First-principles data

At the RS-DDH level, Tl$_2$AlF$_5$ (space group Cmcm) shows a calculated max. energy gap near E$_F$ of 6.660 eV and a calculated HOMO-LUMO gap of 6.660 eV.

According to HSE06, La$_2$YIn$_3$Te$_6$ (space group C2/m) has a calculated max. energy gap near E$_F$ of 0.652 eV and a calculated HOMO-LUMO gap of 0.652 eV.